DFT results

[DD-r2SCAN] diamond cubic Si, substitutional Ga dopant neighboring a substitutional Ga dopant, in its lowest form at each charge: lowest principal value of the force dipole tensor at defect charge q = 0 (positive when it dilates the crystal) = -2.3 eV, middle principal value of the elastic dipole tensor Pij at q = 0 (positive = expands the crystal) = 9.1 eV, maximum eigenvalue of the elastic dipole tensor Pij for q = 0 (positive = expansive) = 9.1 eV
[DD-r2SCAN] m-HfO2, substitutional Co impurity at the Hf site, in its lowest form at each charge (remark: the supercell may bias an open shell's anisotropy; not checked against measurements): minimum principal component of the elastic dipole tensor, charge state -2, Fermi level at the valence band maximum (positive for expansion) = -1.9 eV, median eigenvalue of Pij for q = -2 and EF = Ev (positive = lattice expansion) = 1.2 eV, most positive principal value of the elastic dipole tensor for charge state -2, Fermi level pinned at the VBM (positive for an expansive defect) = 9.0 eV
[DD-r2SCAN] zinc-blende SiC, substitutional B impurity at the C site neighboring a substitutional B impurity at the C site, in its lowest form at each charge (remark: not checked against measurements): lowest principal value of the force dipole tensor at defect charge q = 0 (positive when it dilates the crystal) = -6.2 eV, middle principal value of the elastic dipole tensor Pij at q = 0 (positive = expands the crystal) = 21.8 eV, maximum eigenvalue of the elastic dipole tensor Pij for q = 0 (positive = expansive) = 22.2 eV
[HSE06] alpha-Al2O3 (R-3c), interstitial In, in the lowest form on its migration path (remark: not checked against measurements): minimum principal component of the elastic dipole tensor, charge state +3, Fermi level at the valence band maximum (positive for expansion) = 20.3 eV, median eigenvalue of Pij for q = +3 and EF = Ev (positive = lattice expansion) = 25.6 eV, most positive principal value of the elastic dipole tensor for charge state +3, Fermi level pinned at the VBM (positive for an expansive defect) = 62.2 eV
[DD-r2SCAN] β-Ga2O3 (C2/m, monoclinic), substitutional C impurity at the O site neighboring a substitutional Ti impurity at the Ga site, in its lowest form at each charge (remark: not checked against measurements): minimum principal component of the elastic dipole tensor, charge state -1, Fermi level at the valence band maximum (positive for expansion) = 10.1 eV, median eigenvalue of Pij for q = -1 and EF = Ev (positive = lattice expansion) = 12.0 eV, most positive principal value of the elastic dipole tensor for charge state -1, Fermi level pinned at the VBM (positive for an expansive defect) = 13.0 eV
[DD-r2SCAN] wurtzite AlN, substitutional C impurity at the Al site, in its lowest form at each charge (remark: not checked against measurements): lowest principal value of the force dipole tensor at defect charge q = 0 (positive when it dilates the crystal) = -14.3 eV, middle principal value of the elastic dipole tensor Pij at q = 0 (positive = expands the crystal) = -13.6 eV, maximum eigenvalue of the elastic dipole tensor Pij for q = 0 (positive = expansive) = 2.8 eV
[HSE06] alpha-GaN, substitutional Si impurity at the N site, in its lowest form at each charge (remark: not checked against measurements): minimum principal component of the elastic dipole tensor, charge state -1, Fermi level at the valence band maximum (positive for expansion) = 21.9 eV, median eigenvalue of Pij for q = -1 and EF = Ev (positive = lattice expansion) = 21.9 eV, most positive principal value of the elastic dipole tensor for charge state -1, Fermi level pinned at the VBM (positive for an expansive defect) = 25.7 eV
[HSE06] monoclinic ZrO2 (P21/c, monoclinic), substitutional Si impurity at the Zr site neighboring an O interstitial, in its lowest form at each charge (remark: the supercell may bias an open shell's anisotropy; not checked against measurements): minimum principal component of the elastic dipole tensor, charge state +1, Fermi level at the valence band maximum (positive for expansion) = -9.0 eV, median eigenvalue of Pij for q = +1 and EF = Ev (positive = lattice expansion) = -3.9 eV, most positive principal value of the elastic dipole tensor for charge state +1, Fermi level pinned at the VBM (positive for an expansive defect) = 12.0 eV